{"formula": "AuNi", "sg": "R-3m", "xc": "DFT (PBE)", "remark": "doubtful", "near-Fermi-level density of states (DOS, window half-width ≈ 0.4 eV) [states/eV per atom]": 1.136, "spin polarization near the Fermi level [%]": -51.48}